Simulation summary

Q: What does DFT-r2SCAN give for cubic BaFeO3 [Pm-3m]?
A: The shear modulus is 99 GPa and the Young's modulus is 246 GPa.

Q: What does DFT-r2SCAN give for tetragonal Rb$_{3}$Ag$_{2}$F$_{6}$ [I4/mmm, No. 139]?
A: The magnetic moment is 0.0 μB per atom.